| Compound | Space group | Functional | Result |
|---|---|---|---|
| RhNiZn2 | Fm-3m | LDA (VWN) | DOS within ~0.2 eV of EF 0.348 states/eV per atom; Fermi velocity averaged over the Fermi surface 5.469 10⁵ m/s |
| LaNi2In2B | P4/mmm | LDA | DOS within ~0.2 eV of EF 0.674 states/eV per atom |